Task: estimate the r2SCAN result for H4CoNBr3 (space group P63).
Answer: maximum local spin moment 2.582 Bohr magnetons